We ran HSE06-D3(BJ)//r2SCAN+rVV10 on the reaction Mg* + Cl* + iPrOH(g) → Mg(OiPr)* + HCl(g) at a top Mg atom (originally bonded to 5 Cl) on (10-14) surface of MgCl2 (1.56 nm² cell) (remark: not checked against measurements) and found that its reaction energy of the ligand's uptake is 0.39 eV.

We ran r2SCAN+rVV10 on the reaction Zr(acac)2* + F* + Sn(acac)2(g) → Zr(acac)3* + SnF(acac)(g) at a top Zr atom (originally bonded to already come out onto the surface, 6.4 Å from its site, and has 6 F) on fluorinated m-ZrO2(-111) with 18.0 F/nm² (in a rebuilt form of the surface, 1.33 nm² cell) (remark: not checked against measurements; crowded by its periodic images; includes a rearrangement of the surface; the surface has many rebuilt forms, and lower ones may exist; the surface is metastable, as it has a lower form) and found that its reaction energy of the ligand's uptake is -0.19 eV.

We ran RPBE//r2SCAN+rVV10 on the reaction HfH3* + F* + H2(g) → HfH4* + HF(g) at a top Hf atom (originally bonded to 5 F and 1 O) on amorphous HfO2 with 6.7 F/nm² (1.19 nm² cell) (remark: not checked against measurements; one patch of a glass that a learned potential made; the surface is metastable, as it has a lower form) and found that its reaction energy of the ligand's uptake is 1.58 eV.

We ran r2SCAN+rVV10 on the reaction La(acac)2* + F* + Sn(acac)2(g) → La(acac)3* + SnF(acac)(g) at a top La atom (originally bonded to 9 F) on (0001) surface of LaF3 (1.33 nm² cell) (remark: not checked against measurements; a state may be metastable) and found that its reaction energy of the ligand's uptake is 0.27 eV.

When the reaction ZrH2* + F* + H2(g) → ZrH3* + HF(g) at a top Zr atom (originally bonded to 6 F) on β-ZrF4 (100) surface (1.54 nm² cell) is calculated with HSE06-D3(BJ)//r2SCAN+rVV10 (remark: not checked against measurements), the reaction energy of the ligand's uptake is 1.98 eV.

When the reaction Zn* + F* + HI(g) → ZnI* + HF(g) at a top Zn atom (originally bonded to 4 F and 1 O) on (10-10) surface of fluorinated wurtzite-type ZnO, 11.9 F atoms/nm² (1.34 nm² cell) is calculated with RPBE//r2SCAN+rVV10 (remark: not checked against measurements; the surface is metastable, as it has a lower form), the reaction energy of the ligand's uptake is -0.53 eV.

When the reaction Ga(acac)* + F* + Hacac(g) → Ga(acac)2* + HF(g) at a top Ga atom (originally bonded to 5 F) on a-GaF3 (1.39 nm² cell) is calculated with rev-vdW-DF2//r2SCAN+rVV10 (remark: not checked against measurements; a state may be metastable; one site of one small amorphous model), the reaction energy of the ligand's uptake is -0.09 eV.

We ran rev-vdW-DF2//r2SCAN+rVV10 on the reaction Ga* + F* + SiH4(g) → GaH* + SiH3F(g) at a top Ga atom (originally bonded to 3 F and 2 O) on surface-fluorinated β-Ga2O3(010), 11.6 F nm⁻² (1.37 nm² cell) (remark: not checked against measurements; a state may be metastable; the surface is metastable, as it has a lower form) and found that its reaction energy of the ligand's uptake is -0.50 eV.

We ran rev-vdW-DF2//r2SCAN+rVV10 on the reaction AlH* + F* + H2(g) → AlH2* + HF(g) at a top Al atom (originally bonded to 3 F and 3 O) on fluorinated α-Al2O3(0001), with 10.2 F per nm² (in a rebuilt form of the surface, 1.37 nm² cell) (remark: not checked against measurements; a state may be metastable; the starting site has a lower form; the surface has many rebuilt forms, and lower ones may exist) and found that its reaction energy of the ligand's uptake is 2.50 eV.

When the reaction Al* + F* + CH4(g) → Al(CH3)* + HF(g) at a top Al atom (originally bonded to 5 F) on α-AlF3(11-20) (1.39 nm² cell) is calculated with RPBE//r2SCAN+rVV10 (remark: not checked against measurements), the reaction energy of the ligand's uptake is 1.84 eV.

When the reaction Sn(acac)3* + F* + Hacac(g) → Sn(acac)4* + HF(g) at a top Sn atom (originally bonded to 6 F) on SnF4(001) (1.65 nm² cell) is calculated with HSE06-D3(BJ)//r2SCAN+rVV10 (remark: not checked against measurements; a state is an ion pair, not a neutral adsorbed molecule; a state may be metastable; crowded by its periodic images), the reaction energy of the ligand's uptake is 0.15 eV.

We ran rev-vdW-DF2//r2SCAN+rVV10 on the reaction Al* + F* + CH4(g) → Al(CH3)* + HF(g) at a top Al atom (originally bonded to 4 F and 2 O) on a-AlOF (in a rebuilt form of the surface, 1.39 nm² cell) (remark: not checked against measurements; one site of one small amorphous model) and found that its reaction energy of the ligand's uptake is 2.10 eV.